At the LDA level, Ag1 Au6 Cu1 Sc4 [I4mm, tetragonal] (remark: doubtful: it includes the strain energy of another functional's geometry) shows a formation energy of -0.73 eV atom⁻¹. According to HSE06, HfZrPb4 [P-1] has a formation energy of -0.04 eV atom⁻¹.